Calculations on ScMo(BO₃)₂ (C2/c, no. 15) with HSE06 hybrid DFT yield a theoretical band-gap energy of 3.21 eV.

Calculations on Ba₄MnFeTa₂O₁₂ (P4₂/mmc, no. 131) with r2SCAN meta-GGA yield an enthalpy of formation of -2.96 eV atom⁻¹.

Calculations on the (001) tetragonal zirconium oxysulfide surface with r2SCAN meta-GGA yield an ionization potential (IP) of 6.97 eV.

Calculations on Ca₅MgFe₄(CO₂)₂(CO₃)₁₂ (P1̄, no. 2) with r²SCAN+U yield a magnetization M of 0.00 Bohr magnetons per atom.

Calculations on ZrWMoO₇ (Cm, no. 8) with r²SCAN+rVV10 (remark: the magnetic order is undecided) yield a largest atomic magnetic moment of 0.58 μB, a saturation magnetisation μ_0M_s of 0.05 T, a modulus of the electron spin polarization P(EF) of 20 % and an E(lowest non-FM order) − E(FM) of -4 meV per magnetic atom.

With r²SCAN+rVV10, we obtain for Mo2Se5 (C2/m) a magnetization M of 0.00 Bohr magnetons per atom.

Calculations on Nb₃Fe₃C (Fd3̄m, no. 227) (double counting: fixed, bands: pbesol, kelvin: 600) with PBEsol+DMFT at 600 K with a fixed double counting, paramagnetic yield a DMFT gap in the paramagnetic phase of 0.0 eV, a correlation-induced mass enhancement calculated with DMFT of 1.42, an electronic specific heat coefficient γ per formula unit from dynamical mean-field theory of 23.6 mJ/(mol K²), a largest long-lived local moment along one axis in paramagnetic DMFT of 0.42 μB and a highest DMFT-calculated instantaneous local moment along the quantization axis of 1.86 μB.

Calculations on CsTaSeS2 (Cmc21) with r²SCAN+rVV10 yield a magnetization M of 0.00 Bohr magnetons per atom.

With DFT (PBEsol), we obtain for Y₂ZrCo₂ (P4/mbm, no. 127) an incompressibility of 98 GPa.

With r2SCAN meta-GGA, we obtain for Cr₂V₃N₃ (I4/mmm, no. 139) a ρ_calc of 6.32 g/cm3, an energy above the convex hull of competing phases of 79 meV per atom, an atomization energy per atom of 5.36 eV atom⁻¹ and a D(EF) of 0.43 per eV per atom.

Calculations on Be4Al5V3O16 (Pmn21) with r²SCAN+U yield an enthalpy of formation of -3.08 eV atom⁻¹.

Calculations on LaAl4Si3 (R-3m) with DFT (PBEsol) yield a theoretical band-gap energy of 0.00 eV.

Calculations on NbO2 (P-1) with r²SCANh yield an enthalpy of formation of -2.75 eV atom⁻¹. When NbO2 (I41/a) is measured, the formation enthalpy is -794 kJ/mol.

Calculations on ZrTiGe2N5 (P21/m) with r2SCAN meta-GGA yield an atomic volume of 11.6 Å³/atom.

With r2SCAN meta-GGA, we obtain for Y5Co22Al3 (Cmmm) a magnetization M of 0.00 Bohr magnetons per atom.

Calculations on Zr₃TiO₆ (R3, no. 146) with r2SCAN meta-GGA yield an enthalpy of formation of -3.16 eV atom⁻¹.

Calculations on V₃W₅Cu₂ (P4mm, no. 99) with r2SCAN meta-GGA yield an atomic volume of 14.2 Å³/atom.

Calculations on U₂TiC₂ (Cmcm, no. 63) with r2SCAN meta-GGA yield an enthalpy of formation of -0.42 eV atom⁻¹.

With r²SCAN+U, we obtain for Cu4MgCo5O10 (Pm) a theoretical band-gap energy of 1.23 eV.

Calculations on trirutile-type magnesium bismuthate with r²SCAN+rVV10 yield an enthalpy of formation of -1.45 eV atom⁻¹.

Calculations on TiMoSi₂ (Pnma, no. 62) (spin-restricted) with r2SCAN meta-GGA yield a ρ_calc of 5.80 g/cm3, an atomization energy per atom of 5.38 eV atom⁻¹ and a D(EF) of 0.433 per eV per atom.

With r²SCAN+rVV10, we obtain for BiGa2O5 (P-1) a ρ_calc of 7.68 g/cm3, an energy above the convex hull of competing phases of 122 meV per atom and an atomization energy per atom of 4.52 eV atom⁻¹.

Calculations on the (001) V₉InSn₂ surface (P4/mmm, no. 123) with r2SCAN meta-GGA yield a surface energy per unit area of 1.78 J/m^2.

With r²SCAN+rVV10, we obtain for BiAsS₃ (Pnma, no. 62) an atomic volume of 23.6 Å³/atom.